Simulation summary

formula & symmetry & case & functional & remark & result \\
\hline
diamond (C) & - & Fe$_{\mathrm{C}}$, net spin 0 μB at charge 0 and 1 μB at charge -1 & DD-r2SCAN & such values missed their lab check & spectral width of the emission at T = 0 K (e⁻ capture, initial q = 0) 0.28 eV; full width at half maximum of the emission band at 0 K for hole capture at charge -1 0.26 eV \\
amorphous SiO2 with 4.1 OH per nm² & - & reaction O-H* + RuO4 → O-RuO3(OH)* at a full inhibitor layer of 1,2,4-triazole (bound by triazole + OH* → C2H2N3* + H2O; 3.4 per nm²), 1.45 nm² cell & optB88-vdW//r2SCAN+rVV10 & not checked against measurements; an unconfirmed saddle; one patch of a glass that a learned potential made; the slab has a lower form & ΔE‡ relative to the separated reactants 1.07 eV; activation barrier from the adsorbed state 1.60 eV; shift of the transition-state energy by the inhibitor, inhibited less uninhibited surface, each at its best site 0.54 eV \\
1 ML H(fcc)/Ru(0001) & - & reaction MoCl5 → MoCl4* + Cl*, 1.01 nm² cell & r2SCAN+rVV10 & - & d$_{TS}$(Mo–Cl) of the bond cleaved in the reaction 2.74 Å; lower bound on the magnitude of the imaginary vibrational frequency at the transition state 36 cm-1; ZPE(TS) − ZPE(separated reactants) 0.02 eV \\
adlayer of Cp on Sc/Si-terminated ScSi(010) (axes c < a < b) & - & 1.6 nm² cell & r2SCAN+rVV10//rev-vdW-DF2 & not checked against measurements; at best metastable in rev-vdW-DF2; a forced packing, past saturation; lies above a mixture of thinner and denser layers in rev-vdW-DF2 & E$_f$ per adsorbate at 6.3 nm⁻² (average, referenced to CH$_4$(g) and H$_2$(g)) 6.68 eV \\
ZnO & P63mc & interstitial Li at the prismatic stacking fault on (11-20), with a shift of 1/2[1-101], charge +1 & DFT-r2SCAN & not checked against measurements & segregation energy at the lowest-energy site in the fault (negative = bound) -0.521 eV \\
loss of one H atom from adsorbed CH$_2$NH$_2$ to the Ni(111) surface, leaving CHNH$_2$* and H* & - & - & optB88-vdW//rev-vdW-DF2 & the same calculation in rev-vdW-DF2 missed its lab check & forward barrier E$_a$,fwd, referenced to the adsorbed reactant 0.69 eV \\
diamond cubic Si & Fd$\bar{3}$m, cubic & V$_{\mathrm{Si}}$-Ge$_{\mathrm{Si}}$ pair, net spin 0 μB at charge +2 and 1 μB at charge +1 & DFT-r2SCAN & one charge would lose its carrier to a band; this method missed its lab check & trap level E$_t$ − E$_v$ (2+/1+) -0.12 eV; trap depth E$_c$ − E$_t$ (2+/1+) 0.89 eV \\
3-atom copper nucleus on the surface of monolayer MoSe$_2$ & - & lowest form found, unreacted with the surface & DFT-PBEsol & the same calculation in r2SCAN+rVV10 missed its lab check & energy released per atom when isolated adatoms aggregate into the cluster (positive if exothermic) 0.56 eV; energy cost of splitting off one atom as an isolated adatom 0.96 eV; E$_f$/atom, referenced to the bulk metal 1.88 eV; per-atom atomisation energy of the adsorbed cluster into gas-phase atoms, leaving the clean slab 2.19 eV \\
gaseous MoCl3(NCMe)2 & - & name: bis(acetonitrile)trichloromolybdenum & ωB97X-D3(BJ) & - & smallest molybdenum–chlorine internuclear separation (central atom to ligand) 2.331 Å; longest Mo(center)–Cl(ligand) distance 2.348 Å; distance between the central Mo atom and a coordinating N atom 2.136 Å; narrowest Cl–Mo–Cl angle 95 °; maximum Cl–Mo–Cl valence angle 133 °; Cl-Mo-N bond angle 90 ° \\
amorphous Al2O3 with 7.2 OH per nm² & - & reaction [C2H5S2]* + MoO2Cl2 → Cl* + [C2H5S2]MoO2Cl at a full inhibitor layer of 1,2-ethanedithiol (bound by ethanedithiol + OH* → C2H5S2* + H2O; 2.7 per nm²), 1.11 nm² cell, gas at 10 Pa & transition-state theory on rev-vdW-DF2//r2SCAN+rVV10 & not checked against measurements; an unconfirmed saddle; in the adsorbed product the ligand only bridges to the surface; one patch of a glass that a learned potential made; the separated products may be too high; the slab has a lower form; with estimated vibrations & log10 of the net rate per site in s⁻¹ at 250 °C, ignoring competing reactions 1.9; log10 of the net rate per site in s⁻¹ at 400 °C, ignoring competing reactions 1.1; log10 of the net rate per site in s⁻¹ at 550 °C, ignoring competing reactions 0.7 \\
scandium-doped tetragonal Hf$_{0.5}$Zr$_{0.5}$O$_2$ (space group P42/nmc) with Sc on 12.5% of its cation sites and compensating vacancies on 3.12% of its O sites & - & clamped to the polar phase's (001) plane at 0% biaxial strain, in its own lowest orientation, one quasi-random Hf14Zr14Sc4O62 cell & DFT-r2SCAN & not checked against measurements; the tetragonal cell is distorted, and is tetragonal only on average & ε$_∞$ (mean) 4.74 \\
antiperovskite Sc$_3$InC & Pm$\bar{3}$m, cubic & r2SCAN structure & LAK & its Fermi surface is small, so slight doping could change this greatly & areal ballistic conductance for transport normal to the (001) plane 0.0432 ×10¹⁵ S/m²; areal ballistic conductance for transport normal to the (110) plane 0.0391 ×10¹⁵ S/m²; areal ballistic conductance for transport normal to the (111) plane 0.0400 ×10¹⁵ S/m² \\
dicobalt hexacarbonyl tert-butylacetylene adsorbed on bare Ir(111) & - & coverage 0.63 per nm², reacted: split into Co2C10H9O4 (on Ir), 2 × CO (on Ir) and H (on Ir), 1 C-H and 2 Co-C bonds opened & rev-vdW-DF2 & the same calculation in r2SCAN+rVV10 missed its lab check; other products may be lower & energy change on reactive adsorption of the gas-phase molecule (negative if exothermic) -5.96 eV \\
polar orthorhombic (Pca21) Hf$_{0.5}$Zr$_{0.5}$O$_2$ with Ge on 6.25% of the cation sites & - & (001) film at -3% biaxial strain, one quasi-random Hf15Zr15Ge2O64 cell, uniform polarization reversal with oxygen crossing the cation planes, through Pbcm & DFT-PBEsol & the same calculation in r2SCAN+rVV10 missed its lab check; real films switch at far lower fields & intrinsic coercive field from the maximum slope of the switching path, forward 12.5 MV/cm; intrinsic switching field from the maximum slope of the energy path, backward 12.7 MV/cm \\
Si(NH$_2$)⁻ + F dissociation channel of electron attachment to an isolated SiF(NH$_2$) molecule & - & - & PBE0-D3(BJ)//ωB97X-D3(BJ) & not checked against measurements; a ground state's spin is unsure & thermochemical onset at 0 K 6.01 eV \\
gaseous FeF2(CO)4⁻ & - & doublet, rearranged, anion of: tetracarbonyldifluoroiron & ωB97X-D3(BJ) & - & shortest iron–fluorine distance 1.908 Å; shortest iron–carbon distance 1.776 Å \\
anatase TiO$_2$ co-doped with 4 Ga and 4 Sb on Ti sites per 8 formula units & - & lowest arrangement found, stress-free, space group P2/c, the ideal anatase cell's axes a ≤ b, single domain at 0 K and fixed strain & r2SCAN+rVV10 with PBEsol's Born charges and ε∞ & this method missed its lab check & orientationally averaged static dielectric constant 10.3; total (electronic + ionic) dielectric constant along a 11.2; ε$_b$(0) 11.2; static permittivity ε$_c$ 8.53 \\
two-atom system of uncharged Se and Rh in free space & - & lowest electronic state found, head-on collision, by centre-of-mass energy & scalar-relativistic ωB97M-V & not checked against measurements & minimum approach distance at an energy of 1000 eV 0.636 Å; minimum approach distance at an energy of 3000 eV 0.4592 Å \\
two-atom system of uncharged Xe and Bi in free space & - & lowest electronic state found, relative to the separate atoms & scalar-relativistic ωB97M-V & not checked against measurements; lacks spin-orbit coupling, which matters here & V(r = 2 Å) 11.36 eV; V(r = 2.2 Å) 5.904 eV; V(r = 2.4 Å) 3.194 eV; V(r = 2.6 Å) 1.900 eV; V(r = 2.8 Å) 1.326 eV; V(r = 3 Å) 0.843 eV \\
the gas-phase dissociative electron attachment e⁻ + PhSH → C6H5S (SMILES [S]c1ccccc1) + H⁻ & - & parent molecule: benzenethiol & ωB97M-V//ωB97X-D3(BJ) & not checked against measurements & thermochemical onset at 0 K 2.62 eV \\
inner-sphere complex formation in water ([V(H$_2$O)$_6$]³⁺ + F⁻ ⇌ [VF(H$_2$O)$_5$]²⁺ + H$_2$O) & - & - & ωB97M-V/SMD//B3LYP-D4 with no outer waters & this method missed its lab check; the method's mean absolute error on like measurements is 8.1 log units & log10 of the association constant at 25 °C 26.0; Δ$_r$G° at 25 °C -148.2 kJ/mol \\
perovskite-type CdSnO$_3$ & - & stress-free, space group Pnma, pseudocubic axes a ≤ b ≤ c, single domain at 0 K and fixed strain & DFT-PBEsol & a very soft mode makes the permittivity uncertain along one axis; the gap is narrow, which makes responses unsure & total (electronic + ionic) dielectric constant along a 16.5; ε$_b$(0) 16.5; static permittivity ε$_c$ 108 \\
Cu_Rh in RhAl(110) (Al/Rh-terminated, site depth 2.3 Å) & - & - & r2SCAN+rVV10 on rescaled rev-vdW-DF2 geometries & the same calculation in rev-vdW-DF2 missed its lab check on pure metals & substitution energy E$_{sub}$ (Cu on the Rh site, elemental solid reference states) 1.70 eV; segregation energy ΔE$_{seg}$ referenced to a like site 4.3 Å beneath the surface (negative values favour this site) -0.43 eV \\
reaction HOCH$_2$CH$_2$OH(g) → HOCH$_2$CH$_2$O(g) + H(g) & - & parent molecule: ethylene glycol & PBE0-D3(BJ)//ωB97X-D3(BJ) & not checked against measurements & ΔE$_{diss}$(0 K) 4.22 eV \\
low-density a-InGaZnO$_4$ (ρ = 4.75 g/cm³) & - & O atom (bonded to 1 In and 2 Ga; 3.47 Å from the defect) at interstitial H (charge -1; as a hydroxyl; nearest metals Ga at 2.3 Å, Zn at 2.5 Å, Ga at 2.7 Å, Ga at 2.8 Å and Zn at 3.0 Å) & DFT-r2SCAN & not checked against measurements; a learned potential made the glass; it may ionize in a larger cell; metals trap two of the electrons, and in HSE06 such forms are almost never as stable as charge +1; includes a lasting rearrangement of the glass; without the cell's charged background, about 0.2 eV higher per unit of positive charge; with the core hole its sign may differ & initial-state O 1s binding energy relative to the average for oxygen in the defect-free film 0.75 eV; defect-induced initial-state shift in the O 1s binding energy of the same atom 0.09 eV \\
gaseous RhCp(CO)(NMe3) & - & name: carbonyl(cyclopentadienyl)(trimethylamine)rhodium & ωB97X-D3(BJ) & - & E$_{ZPE}$ 5.921 eV \\
gaseous Fe(NO)⁻ & - & anion of: nitrosyliron & ωB97M-V//ωB97X-D3(BJ) & spin-contaminated & 2S+1 (ground state) 3 \\
HfOs & Pm$\bar{3}$m, cubic & - & RPBE + Boltzmann transport with electron-phonon scattering & the same calculation in r2SCAN missed its lab check on Hall coefficients for a constant mean free path & ordinary low-field Hall coefficient R$_H$ at 295 K (negative for electrons) 18.4 ×10⁻¹⁰ m³/C; Hall mobility limited by electron-phonon scattering at T = 295 K 430 cm² V⁻¹ s⁻¹ \\
polar orthorhombic Hf$_{0.5}$Zr$_{0.5}$O$_2$ with both Si substitution (6.25% of cation sites) and uncompensated O-site vacancies (1.56% of O sites) & - & stress-free, one quasi-random Hf15Zr15Si2O63 cell, single domain, axis 1 the long one and 3 along the polarization as counted from fluorite & r2SCAN+rVV10 & not checked against measurements; uncertain, as one strain is very soft & piezoelectric charge constant d33 -3.1 pm/V; piezoelectric charge constant d31 -4.8 pm/V; piezoelectric charge constant d32 -1.4 pm/V; piezoelectric charge constant d15 -9.1 pm/V; piezoelectric charge constant d24 8.9 pm/V \\
polar orthorhombic (Pca21) HfO2 with Ce on 9.38% of the cation sites & - & stress-free, one quasi-random Hf29Ce3O64 cell, single domain, axis 1 the long one and 3 along the polarization as counted from fluorite & DFT (LDA) & not checked against measurements & piezoelectric charge constant d33 -3.2 pm/V; piezoelectric charge constant d31 -1.0 pm/V; piezoelectric charge constant d32 -1.5 pm/V; piezoelectric charge constant d15 -1.0 pm/V; piezoelectric charge constant d24 8.2 pm/V; film piezoelectric modulus d33,f under substrate clamping, along c -4.12 pm/V \\
V & Im-3m & - & PBEsol + Boltzmann transport with electron-phonon scattering & the mean free path is too short for Boltzmann transport to be reliable & resistivity due to electron-phonon scattering at 295 K 23.0 μΩ·cm; electron mean free path at 295 K, ρλ/ρ$_{ph}$ 1.46 nm \\
amorphous Ta$_2$O$_5$ with 4.7×10¹⁴ OH/cm² & - & reaction OH* + Hacac → acac* + H2O (Hacac = acetylacetone (enol)), 1.27 nm² cell, gas at 10 Pa & transition-state theory on HSE06-D3(BJ)//r2SCAN+rVV10 & r2SCAN+rVV10 missed its lab check on sticking probabilities; one patch of a glass that a learned potential made; the slab has a lower form & log10 of the net rate per site in s⁻¹ at 150 °C, ignoring competing reactions 4.4; log10 of the net rate per site in s⁻¹ at 250 °C, ignoring competing reactions 4.4; log10 of the net rate per site in s⁻¹ at 350 °C, ignoring competing reactions 4.3; log10 of the net rate per site in s⁻¹ at 450 °C, ignoring competing reactions 4.2 \\